1. NaBa<sub>8</sub>Cu<sub>3</sub>(AsO<sub>4</sub>)<sub>7</sub>(SO<sub>4</sub>) (P1): HSE06, on the structure from r²SCAN+U, of the electrons alone, at long wavelengths refractive index n 1.647, birefringence 0.038
2. NaBaHfSbO6 (P42/mmc): HSE06, of the electrons alone, at long wavelengths refractive index n 1.934, birefringence 0.004